PBEsol run on Cs3Li3Sb2 in R-3m finished: calculated minimum direct band gap = 1.448 eV
PBEsol+DMFT run on B20 cobalt monogermanide in P2_13 finished: largest long-lived d-shell local moment in the paramagnetic state = 0.114 μ_B, max. instantaneous d moment = 1.360 μ_B, m*/m_band = 1.371
HSE06 run on Cu3PO4 in P-43m (remark: doubtful) finished: calculated minimum direct band gap = 1.983 eV
HSE06 run on K2BiIO6 in Fm-3m finished: a = 8.361 Å, theoretical density = 5.796 g/cc, mean distance to the closest neighbouring atom = 2.135 Å
r2SCAN run on Rb2NaInCl4 in P2/m, at the lattice parameters of Rb2NaInBr4 finished: mean distance to the closest neighbouring atom = 3.220 Å, Cl-site bond length averaged over the 6 nearest neighbours = 3.321 Å
r2SCAN run on ordered Hg0.75Zn0.25Te in Amm2 finished: longest Hg–X distance (X = first-shell neighbor) = 2.851 Å
r2SCAN run on Fe2BC in Amm2 finished: theoretical density = 6.708 g/cc, mean distance to the closest neighbouring atom = 1.915 Å, a = 2.769 Å, b-axis length = 3.152 Å, lattice parameter c = 7.628 Å, Fe-site bond length averaged over the 7 nearest neighbours = 2.230 Å
HSE06 run on CdRh2In in Fm-3m finished: atomic volume = 16.2 Å³ per atom
HSE06 run on SrGe2 in R-3m finished: calculated energy gap = 0.00 eV
PET-MAD-S 1.6 (machine-learned potential) run on HgGaAsS in R3m finished: arithmetic mean of the Voigt and Reuss shear moduli = 29.09 GPa, Hill-averaged Young's modulus = 74.98 GPa, second-order elastic constant C11 = 95.22 GPa, second-order elastic constant C12 = 35.19 GPa, second-order elastic constant C13 = 36.58 GPa, second-order elastic constant C33 = 131.6 GPa
HSE06 run on ordered Cd0.75Zn0.25S0.75Te0.25 in Pm finished: atomic volume = 26.3 Å³ per atom
DD-RSH-CAM run on Zn2Ga3AlO8 in R-3m, +3% biaxial strain in the (0001) plane, other dimensions held finished: calculated energy gap = 5.84 eV
r2SCAN+D4 run on Na3AuTe2 in R-3c finished: reciprocal of the direction-averaged inverse hole effective mass = 0.807 m_e
TASK run on Hf3S5Se in Cm (remark: doubtful) finished: effective mass of electrons = 0.63 m_e
r2SCAN run on BaSrZnAl in R3m finished: a = 4.516 Å, lattice parameter c = 26.18 Å, theoretical density = 3.418 g/cc, mean distance to the closest neighbouring atom = 3.028 Å
rVV10 run on KRh2P2 in I4/mmm finished: calculated energy gap = 0.00 eV
BEEF-vdW run on Sn4Te3S2Se3 in Cm (remark: doubtful: it relaxed to a cell whose proportions differ from the given one's by over 8%) finished: atomic volume = 30.8 Å³ per atom
r2SCAN run on ordered Cd0.2Zn0.8O in R3m finished: enthalpy of formation = -1.51 eV per atom
HSE06 run on hafnium digermanide (HfGe2) in Fddd, at the lattice parameters of TiGe2 finished: DOS within ~0.2 eV of E_F = 0.249 states/eV per atom
rVV10 run on Sn3S2Se4 in P3m1 (remark: without LO-TO splitting) finished: highest-frequency Γ mode without LO–TO splitting = 290 1/cm
PET-OMAD-S (machine-learned potential) run on KCdBiCl6 in P312 (remark: without LO-TO splitting) finished: highest-frequency Γ mode without LO–TO splitting = 243 1/cm
r2SCAN run on ordered Cd0.5Zn0.5Rh in Fm-3m finished: enthalpy of formation = -0.21 eV per atom
PBEsol run on CuAl5 in P-3m1 finished: ρλ product along [001] = 8.331 10⁻¹⁶ Ω m²
HISS run on delafossite CuAlO2 in R-3m, +1% biaxial strain in the (10-10) plane finished: calculated energy gap = 4.29 eV